ScCuOSe (R-3m, no. 166) by SevenNet-0 (machine-learned potential) => lowest optical phonon at the zone centre (negative if imaginary) 82.74 cm⁻¹
Hf2Co6B (Fm-3m) by MACE-MPA-0 (machine-learned potential) => volume 12 Å³/atom